## Fe$_{4}$CoSb$_{4}$ (I4/m, no. 87)
SevenNet-l3i5 (machine-learned potential) results
elastic stiffness c44: 12.32 GPa
Γ-point frequency of the computational cell's topmost phonon branch: 214.6 1/cm
Poisson's ratio ν$_{H}$ in the Hill approximation: 0.411
longitudinal wave speed c$_{L}$ in a polycrystal: 3.376 km s⁻¹
polycrystalline shear wave velocity: 1.310 km s⁻¹
elastic-constant Debye temperature T$_{D}$: 169.1 K

## Ga2Al6N7P (P3m1)
SevenNet-l3i5 (machine-learned potential) results
elastic stiffness c44: 31.80 GPa
Poisson's ratio ν$_{H}$ in the Hill approximation: 0.337
Vickers hardness predicted by an empirical model: 8.694 GPa

## CuPtSb (F$\bar{4}$3m, no. 216)
PBEsol results
elastic stiffness c44: 11.05 GPa
Poisson's ratio ν$_{H}$ in the Hill approximation: 0.480

## V$_{4}$CuTe$_{8}$ (F$\bar{4}$3m, no. 216)
PBEsol results
elastic stiffness c44: 23.22 GPa
highest spin moment of any atom: 1.510 μB
Poisson's ratio ν$_{H}$ in the Hill approximation: 0.318
longitudinal wave speed c$_{L}$ in a polycrystal: 3.631 km s⁻¹
polycrystalline shear wave velocity: 1.877 km s⁻¹
elastic-constant Debye temperature T$_{D}$: 217.6 K

## Sc$_{4}$Pt$_{3}$Ga (R$\bar{3}$m, no. 166)
PET-OMat-S (machine-learned potential) results
elastic stiffness c44: 21.95 GPa
Poisson's ratio ν$_{H}$ in the Hill approximation: 0.384
longitudinal wave speed c$_{L}$ in a polycrystal: 4.110 km s⁻¹
polycrystalline shear wave velocity: 1.781 km s⁻¹
elastic-constant Debye temperature T$_{D}$: 227.2 K

## RbK2TeH (P4/mmm)
PET-OMat-S (machine-learned potential) results
elastic stiffness c44: 5.50 GPa
Poisson's ratio ν$_{H}$ in the Hill approximation: 0.255

## Hf$_{2}$TiSe$_{6}$ (P$\bar{3}$1m, no. 162)
rVV10 results
elastic stiffness c44: 11.44 GPa
Poisson's ratio ν$_{H}$ in the Hill approximation: 0.241

## Zr$_{3}$In (P6$_{3}$/mmc, no. 194)
MACE-MPA-0 (machine-learned potential) results
elastic stiffness c44: 44.62 GPa
Poisson's ratio ν$_{H}$ in the Hill approximation: 0.336
longitudinal wave speed c$_{L}$ in a polycrystal: 4.507 km s⁻¹
polycrystalline shear wave velocity: 2.239 km s⁻¹
elastic-constant Debye temperature T$_{D}$: 264.9 K

## Ti$_{2}$NbRu$_{6}$Al$_{3}$ (P$\bar{3}$m1, no. 164)
PET-MAD-S 1.6 (machine-learned potential) results
elastic stiffness c44: 117.0 GPa
Poisson's ratio ν$_{H}$ in the Hill approximation: 0.271
longitudinal wave speed c$_{L}$ in a polycrystal: 6.345 km s⁻¹
polycrystalline shear wave velocity: 3.557 km s⁻¹
elastic-constant Debye temperature T$_{D}$: 487.8 K

## CrPd2Ag (P4/mmm)
PET-OMat-S (machine-learned potential) results
elastic stiffness c44: 89.06 GPa
Poisson's ratio ν$_{H}$ in the Hill approximation: 0.305
longitudinal wave speed c$_{L}$ in a polycrystal: 4.495 km s⁻¹
polycrystalline shear wave velocity: 2.381 km s⁻¹
elastic-constant Debye temperature T$_{D}$: 316.9 K

## Pt$_{4}$Pd$_{5}$Zn$_{4}$ (I4/m, no. 87)
PET-OMat-S (machine-learned potential) results
elastic stiffness c44: 70.93 GPa
Poisson's ratio ν$_{H}$ in the Hill approximation: 0.364
longitudinal wave speed c$_{L}$ in a polycrystal: 4.155 km s⁻¹
polycrystalline shear wave velocity: 1.923 km s⁻¹
elastic-constant Debye temperature T$_{D}$: 262.0 K

## Ni$_{5}$Cu$_{7}$ (P3m1, no. 156)
SevenNet-0 (machine-learned potential) results
elastic stiffness c44: 37.31 GPa
Poisson's ratio ν$_{H}$ in the Hill approximation: 0.360

## ordered Mg$_{0.25}$Cd$_{0.75}$S$_{0.25}$Te$_{0.75}$ (P3m1, no. 156)
PET-MAD-S 1.6 (machine-learned potential) results
elastic stiffness c44: 10.86 GPa
Poisson's ratio ν$_{H}$ in the Hill approximation: 0.354
longitudinal wave speed c$_{L}$ in a polycrystal: 3.425 km s⁻¹
polycrystalline shear wave velocity: 1.629 km s⁻¹
elastic-constant Debye temperature T$_{D}$: 171.9 K

## PtAu$_{4}$Ag$_{4}$ (I4/mmm, no. 139)
EAM (force field) results
elastic stiffness c44: 51.61 GPa
Poisson's ratio ν$_{H}$ in the Hill approximation: 0.390
longitudinal wave speed c$_{L}$ in a polycrystal: 3.530 km s⁻¹
polycrystalline shear wave velocity: 1.502 km s⁻¹
elastic-constant Debye temperature T$_{D}$: 198.7 K

## Rh$_{4}$Cu (R$\bar{3}$m, no. 166)
PET-OMAD-S (machine-learned potential) results
elastic stiffness c44: 113.4 GPa
Poisson's ratio ν$_{H}$ in the Hill approximation: 0.271
longitudinal wave speed c$_{L}$ in a polycrystal: 6.062 km s⁻¹
polycrystalline shear wave velocity: 3.397 km s⁻¹
elastic-constant Debye temperature T$_{D}$: 477.1 K

## Ta$_{4}$CN$_{3}$ (P$\bar{6}$m2, no. 187)
PET-MAD-S 1.6 (machine-learned potential) results
elastic stiffness c44: 175.2 GPa
Poisson's ratio ν$_{H}$ in the Hill approximation: 0.198
longitudinal wave speed c$_{L}$ in a polycrystal: 6.118 km s⁻¹
polycrystalline shear wave velocity: 3.756 km s⁻¹
elastic-constant Debye temperature T$_{D}$: 555.5 K

## HfAuN (R$\bar{3}$m, no. 166)
PBEsol results
elastic stiffness c44: 60.65 GPa
Poisson's ratio ν$_{H}$ in the Hill approximation: 0.355
longitudinal wave speed c$_{L}$ in a polycrystal: 3.990 km s⁻¹
polycrystalline shear wave velocity: 1.890 km s⁻¹
elastic-constant Debye temperature T$_{D}$: 251.6 K

## cubic perovskite strontium ferrate(IV)
HISS results
elastic stiffness c44: 124.5 GPa
highest spin moment of any atom: 3.749 μB
Poisson's ratio ν$_{H}$ in the Hill approximation: 0.240
longitudinal wave speed c$_{L}$ in a polycrystal: 7.555 km s⁻¹
polycrystalline shear wave velocity: 4.420 km s⁻¹
elastic-constant Debye temperature T$_{D}$: 652.9 K
lab value: ordered moment 2.7 μB (perovskite, for Fe, 77 K, helical spin structure)

## Sc4GaC2Bi (P-6m2)
PET-OMat-S (machine-learned potential) results
elastic stiffness c44: 46.56 GPa
Poisson's ratio ν$_{H}$ in the Hill approximation: 0.227
longitudinal wave speed c$_{L}$ in a polycrystal: 5.462 km s⁻¹
polycrystalline shear wave velocity: 3.247 km s⁻¹
elastic-constant Debye temperature T$_{D}$: 406.4 K

## Zn$_{2}$GeSe$_{4}$ (I$\bar{4}$2d, no. 122)
PET-OMAD-S (machine-learned potential) results
elastic stiffness c44: 31.68 GPa
Γ-point frequency of the computational cell's topmost phonon branch: 283.4 1/cm
Poisson's ratio ν$_{H}$ in the Hill approximation: 0.285

## Ag$_{2}$GaAl$_{4}$ (R$\bar{3}$m, no. 166)
SevenNet-0 (machine-learned potential) results
elastic stiffness c44: 19.84 GPa
Poisson's ratio ν$_{H}$ in the Hill approximation: 0.404
longitudinal wave speed c$_{L}$ in a polycrystal: 4.233 km s⁻¹
polycrystalline shear wave velocity: 1.702 km s⁻¹
elastic-constant Debye temperature T$_{D}$: 222.8 K